Computed values

We ran PW6B95-D3(BJ)//ωB97X-D3(BJ) on the precursor complex for the gas-phase SiH(CH$_3$)$_3$ + GeH$_2$ → CH$_3$GeH$_2$SiH(CH$_3$)CH$_3$ insertion (singlet) (remark: not checked against measurements) and found that its enthalpy at 298 K relative to the separated reactants is -58.7 kJ/mol.
We ran r2SCAN-D4//ωB97X-D3(BJ) on the reactant complex of the gas-phase abstraction Ir(Me-amd)(CO)2 + OH → Ir(CH3NC(CH2)NCH3)(CO)2 + H2O (doublet; Me-amd: N,N'-dimethylacetamidinate) (remark: not checked against measurements) and found that its enthalpy at 298 K relative to the separated reactants is -136.3 kJ/mol.
When the reactant complex of the gas-phase ligand exchange HfHCl3 + AlH3 → HfH2Cl2 + AlH2Cl (singlet) is calculated with r2SCAN-D4//ωB97X-D3(BJ) (remark: not checked against measurements), the enthalpy at 298 K relative to the separated reactants is -161.6 kJ/mol.
When the product complex of the gas-phase ligand exchange Ru(CH2CHCH2)2(cod) + Si2H6 → RuH(CH2CHCH2)(cod) + CH2CHCH2SiH2SiH3 (singlet; cod: 1,5-cyclooctadiene) is calculated with ωB97M-V//ωB97X-D3(BJ) (remark: not checked against measurements), the enthalpy at 298 K relative to the separated reactants is -32.2 kJ/mol.